We ran DFT (r2SCAN) on LaSc3Fe [Pm-3m] and found that its unscreened free-carrier plasma energy ħω_p is 2.86 eV, its energy of the lowest-lying plasmon is 12.19 eV, its solar absorptance α_s (opaque) is 44 %, its luminous transmittance of a 10 nm thick film is 19 % and its mean interband ε″ (800–2500 nm) is 25.
We ran r2SCAN shifted to the HSE06 gap on LiZnBO3 [P-1, #2] and found that its photon energy hν at the 1 per micron onset of direct absorption is 6.11 eV, its calculated absorption onset relative to the band gap is 0.57 eV, its photon energy hν at the 10 per micron onset of direct absorption is 7.11 eV, its 589 nm absorption coefficient due to k-conserving transitions is 0.00 per μm and its ideal PCE at 0.5 μm absorber thickness (direct transitions only) is 0.0 %.
We ran DFT (r2SCAN) on KBa3TaO6 [R-3c] and found that its O 2p orbital occupancy per atom is 5.2 and its DOS-weighted average of E − E_VBM over occupied O 2p states is -1.29 eV.
When Pt5Cu4Ga [P4/mmm] is calculated with DFT (r2SCAN), the R(450 nm) is 56 %, the R(550 nm) is 56 %, the R(633 nm) is 60 % and the R(650 nm) is 61 %.
We ran r2SCAN+rVV10 on CsLi2Cl2F [Cmcm, #63] and found that its magnitude of the Li quadrupole coupling constant is 0.112 MHz, its highest nuclear quadrupole resonance frequency of lithium is 0.057 MHz, its electric field gradient V_zz at Cl is -1.13 ×10²¹ V/m², its asymmetry parameter η of the Cl EFG tensor is 0.72, its magnitude of the Cl quadrupole coupling constant is 2.23 MHz and its highest nuclear quadrupole resonance frequency of chlorine is 1.21 MHz.
We ran DFT (r2SCAN) on Pd2PtZn [P4/mmm] and found that its density of states at the Fermi energy is 0.50 per eV per atom.
We ran r2SCAN+rVV10 on BaSbCl [P2_1/m, #11] and found that its formation energy is -1.98 eV/atom.
When Fr2NaAlH6 [Fm-3m] is calculated with DFT (r2SCAN), the splitting of the top two valence bands is 0.40 eV.
We ran DFT (r2SCAN) on Sr2SmCu2TaO8 [P4/mmm] and found that its ab-plane hole mass is 0.49 m_e and its hole effective mass along c is 9.8 m_e.
We ran DFT (r2SCAN) on Ti3FeAl3Ge2 [P-62m, #189] and found that its ⟨q_Bader⟩(Ti) is 1.27 e, its ⟨q_Bader⟩(Fe) is -3.72 e, its ⟨q_Bader⟩(Al) is 1.55 e and its ⟨q_Bader⟩(Ge) is -2.38 e.
When Ta6VMo5 [Immm] is calculated with DFT (r2SCAN), the stiffness matrix element C44 is 75.2 GPa, the stiffness matrix element C55 is 115 GPa and the stiffness matrix element C66 is 68.5 GPa.
We ran r2SCAN+rVV10 on (C6H8N4)Cl2 [C2/m, #12] and found that its hole mass m_h at 28 degrees from [101] is 2.9 m_e, its hole effective mass along [010] is 6.9 m_e and its hole mass m_h at 9 degrees from [10−1] is 42 m_e.
When α-Cs2CdI4 [P2_1/m, #11] is calculated with r2SCAN+rVV10, the calculated smallest direct gap is 3.24 eV and the calculated band-gap energy (incl. SOC) is 3.04 eV.
We ran DFT (r2SCAN) on EuNi6S8 [R-3, #148] and found that its G-modulus is 28.1 GPa, its Young's modulus (Y) is 73.5 GPa, its Poisson's ratio σ is 0.31, its volumetric mass density is 5.09 g/cm³, its incompressibility K is 62.7 GPa and its universal elastic anisotropy (A_U) is 0.67.
We ran r2SCAN+rVV10 on TlGeF3 [P2_1/m, #11] and found that its electric field gradient V_zz at Tl is -1.76 ×10²¹ V/m², its asymmetry parameter η of the Tl EFG tensor is 0.58, its electric field gradient V_zz at Ge is -19.0 ×10²¹ V/m², its asymmetry parameter η of the Ge EFG tensor is 0.03, its magnitude of the Ge quadrupole coupling constant is 90.1 MHz and its highest nuclear quadrupole resonance frequency of germanium is 15.0 MHz.
We ran DFT (r2SCAN) on CuAgGa [P4/nmm, #129] and found that its electric field gradient V_zz at Cu is 0.97 ×10²¹ V/m², its asymmetry parameter η of the Cu EFG tensor is 0.00, its magnitude of the Cu quadrupole coupling constant is 5.14 MHz, its highest nuclear quadrupole resonance frequency of copper is 2.57 MHz, its electric field gradient V_zz at Ag is 1.10 ×10²¹ V/m² and its asymmetry parameter η of the Ag EFG tensor is 0.00.
When AgPd2S4 [Fd-3m, #227] is calculated with DFT (r2SCAN), the average Bader volume of Ag is 21.7 Å^3, the average Bader volume of Pd is 14.6 Å^3 and the average Bader volume of S is 21.0 Å^3.
We ran DFT (r2SCAN) on Pt6B [Fddd] and found that its Pt 5d orbital occupancy per atom is 8.9, its band center ε_5d − E_F of occupied Pt states is -3.31 eV, its B 2p orbital occupancy per atom is 2.4 and its band center ε_2p − E_F of occupied B states is -5.87 eV.
When Sr11LaFe6Mo6O36 [P1, #1] is calculated with r2SCAN+U, the electron effective mass along the a axis is 0.65 m_e.
When Mn2Fe2Ru [C2/m] is calculated with DFT (r2SCAN), the ⟨q_Bader⟩(Mn) is 0.43 e, the ⟨q_Bader⟩(Fe) is -0.03 e and the ⟨q_Bader⟩(Ru) is -0.80 e.
We ran DFT (r2SCAN) on Na3LiBi2O6 [C2/m, #12] and found that its Bi 6s orbital occupancy per atom is 1.4, its DOS-weighted average of E − E_VBM over occupied Bi 6s states is -9.44 eV, its Bi 6p orbital occupancy per atom is 1.3, its DOS-weighted average of E − E_VBM over occupied Bi 6p states is -4.99 eV, its O 2p orbital occupancy per atom is 5.1 and its DOS-weighted average of E − E_VBM over occupied O 2p states is -3.28 eV.
We ran DFT (r2SCAN) on NdTiGe [P4/nmm, #129] and found that its formation energy is -0.75 eV/atom.
We ran DFT (r2SCAN) on La2YPd9 [P4/mmm, #123] and found that its stiffness matrix element C11 is 181 GPa, its stiffness matrix element C12 is 94.7 GPa, its stiffness matrix element C13 is 95.9 GPa, its stiffness matrix element C33 is 182 GPa, its stiffness matrix element C44 is 55.0 GPa and its stiffness matrix element C66 is 55.9 GPa.
When BaCrF4 [I4/mcm, #140] is calculated with r2SCAN+U, the Pugh's ratio B/G is 3.17, the longitudinal wave velocity is 4.45 km/s, the shear wave velocity is 2.10 km/s, the v_m is 2.36 km/s, the Debye temperature θ_D is 274 K and the κ_min is 0.73 W m-1 K-1.
When Tl2GeAs2S6 [P-3, #147] is calculated with r2SCAN+rVV10, the electric field gradient V_zz at Tl is -4.62 ×10²¹ V/m², the asymmetry parameter η of the Tl EFG tensor is 0.00, the electric field gradient V_zz at Ge is -0.29 ×10²¹ V/m², the asymmetry parameter η of the Ge EFG tensor is 0.00, the magnitude of the Ge quadrupole coupling constant is 1.38 MHz and the highest nuclear quadrupole resonance frequency of germanium is 0.230 MHz.
We ran r2SCAN+rVV10 on CaCl2 [P4_2/mnm, #136] and found that its distance between the nearest calcium and chlorine atoms is 2.72 Å.
When Sc3Zr3RuBi2 [P-62m, #189] is calculated with DFT (r2SCAN), the ρλ along the worst axis is 28.3 ×10⁻¹⁶ Ω m².
When LaPd7 [Fm-3m, #225] is calculated with DFT (r2SCAN), the calculated band gap is 0.00 eV.
We ran DFT (r2SCAN) on CsLa3F10 [Fm-3m] and found that its calculated band gap is 7.13 eV.
We ran DFT (r2SCAN) on BeGeAsP [I2_12_12_1, #24] and found that its bulk modulus B is 84 GPa.
We ran DFT (r2SCAN) on RhPt4 [I4/m, #87] and found that its N_4d(E_F) of Rh in states/(eV·Rh atom) is 1.39 and its N_5d(E_F) of Pt in states/(eV·Pt atom) is 1.16.
When NaUS3 [P2_1/m, #11] is calculated with r2SCAN+rVV10, the magnitude of m_s(U) with SOC is 1.02 Bohr magnetons.